Calculated properties

- clean α-Al2O3(0001) surface, I atom (in I3Si; bonded to Si, and to Al of the surface; one of 2 alike) of reacted SiI4 (split into I3Si (on Al and O) and I (on Al)), at a coverage of 0.73/nm²: HSE06 ΔSCF on r2SCAN+rVV10 geometries (remark: its lab check passed, but had no case like this; other products may be lower) I 3d5/2 BE (vs. E_vac of the adsorbate-free surface, one-point calibration to experiment) 626.01 eV
- AlN (P63mc), wurtzite structure, in shear on (10-11) along [-12-10], other stresses relaxed: r2SCAN (remark: not checked against measurements) shear strain (engineering) at peak stress 24.5 %
- hydrolytic cleavage of the Si-O bond in aqueous Si(CH3)2(OH)-OSiH3 (a cluster representing a low-k OSG dielectric), extra explicit H2O: 3, medium: pure water, mechanism: associative: ωB97M-V/C-PCM//B3LYP-D4 (remark: this method missed its lab check; in ωB97M-V/SMD it lies below a neighboring minimum, so is no barrier from that side) relative Gibbs free energy of TS1 (Si-O bond forming and 2 H transfers, 25 °C, separated reactants set to zero) 127.1 kJ/mol, Gibbs free energy of TS2 (Si–O bond cleavage with 2 H transfers) relative to the separated reactants at 25 °C 137.2 kJ/mol
- the reaction cyclo[C(CH2CH3)(O)CHCHCHCHCH]* → cyclo[C(CH2CH3)(O)CHCCHCHCH]* + H* on Ru(0001): RPBE//rev-vdW-DF2 (remark: not checked against measurements) reaction energy E_rxn, non-interacting separate adsorbates 0.36 eV
- vacancy-compensated Hf-doped rocksalt AlN (Hf on 6.25% and vacancies on 2.08% of all cation sites), fully relaxed Al44Hf3N48 supercell, one special quasi-random structure: LDA (remark: the same calculation in r2SCAN+rVV10 missed its lab check) relative energy with respect to the wurtzite phase 136.5 meV per formula unit
- a-InGaZnO (In:Ga:Zn = 2:1:2), O atom (neighbours Ga at 1.85 Å (which has 3 O), Zn at 2.11 Å (5 O), Zn at 2.15 Å (5 O), In at 2.30 Å (5 O); 2.78 Å from the defect) at an O vacancy (charge +1; the missing O was bonded to 2 In, 1 Ga and 1 Zn; nearest metals Ga at 1.8 Å, Zn at 1.9 Å, In at 2.7 Å, In at 2.8 Å and Zn at 3.3 Å): LAK on r2SCAN geometries (remark: not checked against measurements; a learned potential made the glass; this form is never the stable one in HSE06) isotropic ¹⁷O hyperfine constant a_iso -34.8 MHz, ¹⁷O HFC tensor principal value of least magnitude -25.3 MHz, ¹⁷O hyperfine tensor eigenvalue of second-largest magnitude -26.0 MHz, oxygen-17 principal hyperfine parameter A of largest magnitude -53.3 MHz
- amorphous In-Ga-Zn oxide (In:Ga:Zn = 4:2:3), In atom (bonded to 5 O and 1 H; to 6 O without the defect; 2.18 Å from the defect) at an O vacancy holding two H (charge 0; as two H on metals; the missing O was bonded to 2 In and 2 Ga; nearest metals Ga at 1.7 Å, Ga at 2.2 Å, In at 2.4 Å, In at 2.4 Å and Zn at 3.6 Å): HSE06 on r2SCAN geometries (remark: such values missed their lab check, which had only other elements; a learned potential made the glass; the sign means little, as η is near 1) ¹¹⁵In quadrupolar coupling constant C_Q 142 MHz
- Te-doped antipolar orthorhombic Pbca ZrO2 with 3.12% of the cation sites occupied by Te, fully relaxed Zr31TeO64 supercell, one special quasi-random structure: r2SCAN (remark: not checked against measurements) computed bandgap (counting any defect levels) 3.39 eV
- Si (elemental silicon), (C_Si–C_i) defect complex, charge -1, spin 1/2, about C2v symmetry, nucleus: Si with 4 Si at 2.34 to 2.36 Å, 3.43 Å from the atom with the most spin, mean of 4 alike: PBEsol on HSE06 geometries net spin within the atom's Voronoi cell 0.029 electrons
- substitutional Ru on the Si site 4.5 Å below the Mo/Si-terminated (110) surface of tetragonal MoSi2: RPBE on rescaled rev-vdW-DF2 geometries (remark: the same calculation in rev-vdW-DF2 missed its lab check on pure metals) substitution energy E_sub (Ru on the Si site, elemental solid reference states) 3.07 eV
- Al-for-Si substitution in the W(110)/a-SiO2/W(110) stack (excess O: 1.8 nm⁻²), distance to the outermost electrode plane 9.5 Å, interface 1, in am-SiO2, coordination 4 O, sheet density 8.8×10¹³ cm⁻²: LAK (remark: one site in one model; unstable Bader basins) change in the electrode's Bader electron count caused by the defect -0.40, atoms-in-molecules (AIM) net charge on the aluminum atom 2.60 e
- the gas-phase reaction SbMe3 + H2O → SbMe2(OH) + CH4: PBE0-D3(BJ) (remark: not checked against measurements) ΔH(298 K) of reaction -38.6 kJ/mol, ΔrS(298 K, 1 bar) 1 J/(mol K)
- Rh–I pair (neutral atoms, isolated), lowest electronic state found, classical scattering, repulsive part of the potential, vs. center-of-mass energy: scalar-relativistic MP2 (remark: not checked against measurements) MTCS at 100 eV 5.32 Å²
- electron-induced dipolar dissociation of gaseous IrS3 into S⁻ and rearranged IrS2⁺: r2SCAN-D4//ωB97X-D3(BJ) (remark: not checked against measurements; a ground state's spin is unsure) thermodynamic threshold (T = 0 K) 11.29 eV
- La–Os pair (neutral atoms, isolated), lowest state found, impact parameter b = 0, vs. E_cm: scalar-relativistic LDA (remark: not checked against measurements; lacks spin-orbit coupling, which matters here) classical turning point at 1 eV 1.680 Å, classical turning point at 3 eV 1.650 Å, classical turning point at 10 eV 1.568 Å, classical turning point at 30 eV 1.431 Å, classical turning point at 100 eV 1.221 Å, classical turning point at 300 eV 1.005 Å
- α-cristobalite SiO2(101) with 4.9 single silanols per nm², N atom (in C6H19N3Sb; bonded to 2 C and Sb) of reacted Sb(NMe2)3 (turned into C6H19N3Sb (with H from the slab, on O)), coverage 0.61 per nm²: r2SCAN+rVV10 (remark: other products may be lower) shortest N–C bond length 1.44 Å, longest N–C bond length 1.45 Å, N–Sb bond length 2.09 Å, height along the surface normal, measured from the adsorbate-free slab's topmost heavy atom 4.1 Å
- H2S adsorbed on Co(0001), with a full layer of H in fcc hollows, coverage 1.19 per nm², intact: vdW-DF2 (remark: not checked against measurements) adsorption energy E_ads (negative = exothermic) -0.18 eV
- monolayer of MoSe2 atop a polar In2S3 monolayer isostructural with α-In2Se3, 2×2 on √3×√3 cells, rotated by 30°, the polar layer strained to fit, as the polar layer's dipole switches from away from MoSe2 to toward it: r2SCAN+rVV10 (remark: not checked against measurements; rough, as the gap is nearly or fully closed) area-normalized energy change 0.73 meV Å⁻², change in conduction band offset (MoSe2 CBM minus polar-layer CBM) -1.484 eV, variation of the average electric potential at the MoSe2 atomic positions, measured from the corresponding polar-layer average 1.509 V
- aqueous oxidation of the Si-Si bond of SiH2(OH)-SiH2BH3⁻ (a cluster model of boron-doped silicon) by peracetic acid, with 3 extra water molecules treated explicitly, 1 mol L⁻¹ etchant, oxidation via a multistep mechanism: LC-ωPBE-D3(BJ)/SMD//B3LYP-D4 (remark: this method missed its lab check) ΔG‡ at 25 °C (maximum rise in G from the reactants or any prior minimum) 112.4 kJ/mol, log10 of the reaction rate per bond in 1/s from the Eyring equation at 25 °C with 1 M etchant -6.9
- amorphous In-Zn-O with In:Zn = 1:2, O atom (bonded to 2 In and 2 Zn; 3.41 Å from the defect) at interstitial H (charge +1; as a hydroxyl; nearest metals Zn at 2.5 Å, In at 2.5 Å, In at 2.7 Å, In at 2.7 Å and In at 2.8 Å): r2SCAN (remark: such values missed their lab check; a learned potential made the glass) C_Q (e²qQ/h) of ¹⁷O -1.91 MHz, quadrupolar asymmetry parameter η_Q 0.34
- bare RuAl(110) surface, surface Ru atom (bonded to H, 6 Al and 4 Ru, and to Si of the adsorbate; 0.1 Å above the adsorbate-free surface's top heavy atom) beside reacted SiHCl3 (split into Cl2Si (on Ru), H (on Ru) and Cl (on Al and Ru)), at a coverage of 1.00/nm²: r2SCAN ΔSCF on r2SCAN+rVV10 geometries (remark: its lab check passed, but had no case like this; its calibration, in a metal, may not carry over; other products may be lower) E_B(Ru 3d5/2) (E_F = 0, calibrated to one experimental line) 278.96 eV
- low-density non-crystalline InGaZnO4 (mass density 5.53 g/cm³), In atom (neighbours O at 2.04, 2.05, 2.06, 2.15 and 2.62 Å; nearest metal In at 3.15 Å; 2.63 Å from the defect) at interstitial H (charge +1; as a hydroxyl; nearest metals Zn at 2.3 Å, Ga at 2.5 Å, In at 2.6 Å, Zn at 2.8 Å and In at 2.9 Å): LAK on r2SCAN geometries (remark: such values missed their lab check, which had only other elements; a learned potential made the glass; the sign means little, as η is near 1) ¹¹⁵In quadrupolar coupling constant C_Q 257 MHz, quadrupolar asymmetry parameter η_Q 0.91
- Mo(CO)6 on an amorphous Si2N2O substrate functionalized with NH2 (1.7/nm²), OH (3.4/nm²) and NH (3.4/nm²), associative (non-dissociative) adsorption at 0.85 nm⁻²: r2SCAN+rVV10 (remark: one small patch, and a learned potential made the glass; the surface is metastable, as it has a lower form) net charge of the adsorbed species by Bader partitioning -0.03 e, adsorption-induced vacuum level shift 0.09 eV
- hydroxylated m-ZrO2(-111) slab carrying 4.5 bridging OH per nm², reaction [C4H9S]* + Hf(NMe2)4 → NMe2* + [C4H9S]Hf(NMe2)3 (Hf(NMe2)4 = tetrakis(dimethylamido)hafnium) at a full inhibitor layer of butanethiol (bound by BuSH + OH* → C4H9S* + H2O; 3.0 per nm²), cell footprint 1.33 nm², gas pressure set to 10 Pa: transition-state theory on rev-vdW-DF2//r2SCAN+rVV10 (remark: not checked against measurements; in the adsorbed product the ligand only bridges to the surface; no saddle was found; the products lie above the transition state; with estimated vibrations) common logarithm of the net per-site reaction rate in s⁻¹ at 150 °C, competition from other reactions ignored -6.0, common logarithm of the net per-site reaction rate in s⁻¹ at 250 °C, competition from other reactions ignored -6.3, common logarithm of the net per-site reaction rate in s⁻¹ at 350 °C, competition from other reactions ignored -6.5
- appearance of H⁺ from gaseous WHF2 under electron impact (co-products: WF2 + 2 e⁻): ωB97M-V//ωB97X-D3(BJ) (remark: not checked against measurements; a ground state's spin is unsure) thermodynamic threshold (T = 0 K) 15.86 eV
- gas-phase reaction ZrCpCl3 → ZrCpCl2 + Cl: a collision-limit estimate on CCSD(T)//PBE0-D3(BJ) (remark: not checked against measurements) upper limit of log10 k∞ (k∞ in s⁻¹) at 200 °C -32.0, upper limit of log10 k∞ (k∞ in s⁻¹) at 300 °C -23.3, upper limit of log10 k∞ (k∞ in s⁻¹) at 400 °C -17.2
- wurtzite GaN (P63mc), N on Ga's site, charge +2, Cs symmetry, local vibrational mode: the 2nd highest of 7: HSE06 at r2SCAN's lattice harmonic vibrational wavenumber 975 cm^-1
- zinc blende Al0.67Sc0.33N with Y on 2.08% of the cation sites, stress-free, one quasi-random Al31Sc16YN48 cell: HSE06 on r2SCAN+rVV10 geometries (remark: not checked against measurements) valence-band maximum relative to that of the wurtzite phase, aligned at the anions -0.05 eV, E_CBM − E_CBM(wurtzite), aligned at the anions -0.70 eV
- F⁻-induced Ge–Si bond scission in the SiGe model cluster Ge(SiH3)2F-SiH3 in water, 1 M etchant, +3 explicit H2O, direct reaction, no adduct formed: PBE0-D3(BJ)/SMD//B3LYP-D4 (remark: this method missed its lab check) Gibbs free energy of the reactant complex relative to the separated reactants at 25 °C 27.8 kJ/mol, Gibbs energy of the transition state relative to the separated reactants (Ge-F forms, Ge-O forms, Ge-Si breaks and H transfer, 25 °C) 151.8 kJ/mol, G_rel of the product complex (25 °C, reference: infinitely separated reactants) 26.4 kJ/mol
- the gas-phase ion-pair formation e⁻ + SnF4(AsH3) → SnF4⁻ + AsH3⁺ + e⁻: r2SCAN-D4//ωB97X-D3(BJ) (remark: not checked against measurements) thermodynamic threshold (T = 0 K) 7.65 eV
- gaseous CHF2Cl⁻, doublet, in loosely held pieces, anion of: chlorodifluoromethane: ωB97X-D3(BJ) Hirshfeld partial charge on carbon 0.02 e, Hirshfeld partial charge on hydrogen 0.04 e, charge on each fluorine atom by Hirshfeld partitioning -0.12 e, Hirshfeld partial charge on chlorine -0.82 e, spin population (Hirshfeld) of the carbon atom 0.71, spin population (Hirshfeld) of the hydrogen atom 0.05
- an isolated pair of neutral Pd and In atoms, lowest electronic state found, positive if the In end is positive: scalar-relativistic r2SCAN electric dipole moment at an internuclear distance of 0.35 Å -1.13 D, electric dipole moment at an internuclear distance of 0.4 Å -1.28 D, electric dipole moment at an internuclear distance of 0.45 Å -1.67 D, electric dipole moment at an internuclear distance of 0.5 Å -1.09 D, electric dipole moment at an internuclear distance of 0.6 Å 1.18 D, electric dipole moment at an internuclear distance of 0.7 Å 1.29 D